Computed values

compound, symmetry, case, theory, remark, result
initially unpassivated molybdenum (211) surface with nitrogen adsorbed to an areal density of 8.3 atoms/nm², -, in-plane supercell area: 0.97 nm2, r²SCAN+rVV10, "a rebuilt layer, which a real surface needn't reach; from a provisional projection; r2SCAN+rVV10's magnetism here may be an artefact", mean N-Mo ICOHP (added N bonded to 3 Mo) -5.45 eV; mean N-Mo bond order ICOBI (added N bonded to 3 Mo) 0.83
"initially bare ZrN(100), after adsorbing 7.2 Br per nm²", -, "reaction 1/2 Br2(g) → Br(surface), 0.84 nm² cell", r²SCAN+rVV10, not checked against measurements, mean reaction energy (from zero up to this coverage) -2.72 eV; mean reaction energy (from 4.8 per nm² up to this coverage) -2.24 eV
m-ZrO2(-111) fluorinated to 18.0 F per nm², -, "ligand transfer F* + Ga(CH3)3 → CH3* + GaF(CH3)2, which hands CH3 to a top Zr atom (originally bonded to 5 F and 3 O), in-plane supercell area: 1.33 nm2", ωB97M-V//r²SCAN+rVV10, "r2SCAN+rVV10 missed its lab check on barriers; a lower path may exist; a more strongly bound state lies off this path; the starting site has a lower form; the surface is metastable, as it has a lower form", "overall barrier (largest rise from any state to a later one, desorption included) 1.54 eV"
reaction Cu(hfac)(cod)* → Cu(hfac)* + cod* on Al-terminated θ-CuAl2(001) precovered with 1.6 hfac per nm², -, "1.83 nm² cell, cod: 1,5-cyclooctadiene, hfac: hexafluoroacetylacetonate", r²SCAN+rVV10//rev-vdW-DF2, "the same calculation in rev-vdW-DF2 missed its lab check on clean surfaces' barriers; the surface itself rearranges; the layer rearranges into a higher form than its reference, and a lower one may exist; an adsorbed state may be short-lived; it may split as it lands; the barrier may be far too high, as the path may not begin at the reactant's lowest pose; further bonds break past the saddle", activation barrier from the adsorbed reactant 1.72 eV
glassy Ga2O3, -, "Ga atom (neighbours O at 1.86, 1.88, 1.89 and 1.92 Å; nearest metal Ga at 2.99 Å; 3.99 Å from the defect) at an O vacancy with one H 3.0 Å away (charge 0; as H on metal; the missing O was bonded to 3 Ga; the metals nearest to the vacant site are Ga at 1.2 Å, Ga at 1.8 Å, Ga at 2.5 Å, Ga at 3.1 Å and Ga at 3.2 Å)", HSE06 on r²SCAN geometries, a learned potential made the glass; this form is never the stable one in HSE06, net s spin on the atom (in its PAW sphere) 0.002 electrons; net p spin on the atom (in its PAW sphere) 0.002 electrons; net d spin on the atom (in its PAW sphere) 0.001 electrons
NiSi, Pnma, "randomly distributed substitutional V on Ni sites, 12.0 per 100 lattice sites, i.e. 24% of the Ni sublattice, ferromagnetic initialization", DFT-PBEsol, "a cell changed shape, which a film might not allow", mean size of an atom's magnetic moment 0.01 μB; largest size of an atom's magnetic moment 0.51 μB
reaction TiBr4* → TiBr3* + Br* on Al-terminated γ-TiAl(110) precovered with 6.6 C2H5 per nm², -, periodic surface cell of 1.37 square nanometres, optB88-vdW//rev-vdW-DF2, "the same calculation in rev-vdW-DF2 missed its lab check on clean surfaces' barriers; the surface itself rearranges; the program warned about an electronic state; the barrier may be too high, as the path starts above the reactants' lowest state; the layer rearranges into a higher form than its reference, and a lower one may exist; may include a further rebuilding of the surface", activation barrier from the adsorbed reactant 2.10 eV
solid Au(CNtBu)(CF3) (CF3 has SMILES F[C-](F)F), -, "type: molecular crystal, space group: P21/c, Z (primitive): 8, model: ordered (actual crystal disordered)", r²SCAN+rVV10//rev-vdW-DF2, the same calculation in rev-vdW-DF2 missed its lab check on differences between like compounds; melting and decomposition are ignored; a very soft mode may overstate the entropy and pressure, log10 of the vapor pressure in Pa (25 °C) -5.2; log10 of the vapor pressure in Pa (75 °C) -2.2; log10 of the vapor pressure in Pa (125 °C) 0.0; log10 of the vapor pressure in Pa (175 °C) 1.6; sublimation temperature at a vapor pressure of 1 Torr 465 K